Simulation summary

Formula	Space group	Case	Functional	Result
MgGeO2	P4mm	at 1.5 GPa	GGA-PBE	electron band mass 0.77 m_0
Na2CoNiF6	No. 5	-	PBE+U	heat of formation -2.57 eV per atom